Computed values

DFT-r2SCAN run on SrRh4As12 (space group Im-3), (100) surface (remark: on the SrAs4 side of (100), C next to Sr, O to As and Sr) finished: EFS(CO2 dissociation, adjacent fragments, r²SCAN) = 0.62 eV
r²SCAN+rVV10 run on Ca2Mg2As2O (space group I4/mmm), (001) surface finished: ionisation energy = 3.3 eV